First-principles data

Compound, Symmetry, Case, Theory, Result
Fe5Zn4, "I4/mmm, No. 139", "(301) slab, slab: large", RPBE, H adsorption energy (RPBE) -0.81 eV; S adsorption energy (RPBE) -1.91 eV; ΔE_H* − ΔE_S* (RPBE) 1.10 eV
TiW3B4, "Amm2, No. 38", (100) slab, DFT (r2SCAN), surface energy per unit area 3.51 J/m^2
V8C7, "P4332, No. 212", In as a dilute alloying solute, DFT (r2SCAN), solution energy of In relative to its pure element 4.21 eV; enthalpy of solution of In at saturation 4.21 eV; change in supercell volume due to one In atom 6.5 Å^3
TlLa3O6, "Cmc21, No. 36", -, hybrid DFT (HSE06), mean atomic volume 16.6 Å3/atom